Calculated properties

At the HSE06 on r²SCAN geometries level, a Ga atom (bonded to 4 O; 3.19 Å from the defect) at interstitial H (charge -1; as a hydroxyl; nearest metals Ga at 2.5 Å, Ga at 2.6 Å, Ga at 2.9 Å, Ga at 3.2 Å and Ga at 3.2 Å) in amorphous Ga₂O₃ (a-Ga₂O₃) (remark: such values missed their lab check; a learned potential made the glass; it may ionize in a larger cell; metals trap two of the electrons) shows a quadrupole coupling C_Q of ⁷¹Ga of -15.3 MHz.

At the HSE06 on r²SCAN geometries level, a Ga atom (neighbours O at 1.79, 1.79, 1.88 and 1.95 Å; nearest metal Ga at 2.62 Å; 2.44 Å from the defect) at an O vacancy (charge +2; the missing O was bonded to 2 Ga and 1 Zn; nearest metals Zn at 2.1 Å, Ga at 2.4 Å, Ga at 2.6 Å, Ga at 2.9 Å and Ga at 3.2 Å) in amorphous Ga-Zn oxide (Ga:Zn = 5:1) (remark: such values missed their lab check; a learned potential made the glass) shows a quadrupole coupling C_Q of ⁷¹Ga of 32.3 MHz and a field-gradient asymmetry η of 0.51.